HISS gives near-interface oxygen vacancy in a-ZrO2/a-Al2O3 (site in the amorphous Al2O3 film, 0.1 Å off interface 1, bonds to 1 aluminum and 2 zirconium) (remark: one site in one model; one charge is only metastable; the glass itself may hold the carrier; the defect moves or rebonds away from this site; a nearby site is lower; a lower state of another sort isn't counted; the same calculation in HSE06 missed its lab check) a trap energy ET − EV for the +1/0 transition, with respect to the a-ZrO2 valence band of 6.20 eV.